Simulation summary

Compound	Space group	Method	Result
Sr3Pb4Te7	R3	hybrid DFT (HSE06)	calculated VBM–CBM gap 2.2 eV
CsLiCl2	P4/nmm	hybrid DFT (HSE06)	total magnetic moment per atom 0.0 μB per atom
Al1 Li5 Si2	P4̄m2	DFT (PBE)	calculated smallest direct band-gap energy Eg,dir 0.26 eV
CsCl-type IrGa	-	DFT (r2SCAN)	total magnetic moment per atom 0.0 μB per atom
In1 Li1 Mg2 Te4	I4̄2m	r2SCAN+rVV10	ΔHf -0.9 eV/atom
Cs4 Se4 Zr1	P4̄2₁c	DFT (PBE)	calculated smallest direct band-gap energy Eg,dir 2.62 eV
Fe1 Mg1 Mo2 O8	C2/m	r2SCAN+U	largest local moment 3.44 Bohr magnetons; Js 0.00 T; ferromagnetic stabilization energy relative to the lowest competing magnetic order -3 meV per magnetic atom
Bi1 K2 Tl1	Fm3̄m	DFT (r2SCAN)	calculated VBM–CBM gap 0.7 eV
NaFeSe2	Fdd2	r2SCAN+rVV10	ΔHf -0.7 eV/atom
Mg2Mn2AsCl5	P-3m1	r2SCAN+U+rVV10	mean atomic volume 22 Å³ per atom
Cr1 Ge1 Nb1	P6̄2m	DFT (r2SCAN)	largest local moment 2.68 Bohr magnetons; spin polarization ratio at the Fermi energy (absolute value) 69 %
Ga2 La1 Rh3	P6/mmm	DFT (r2SCAN)	mean atomic volume 17 Å³ per atom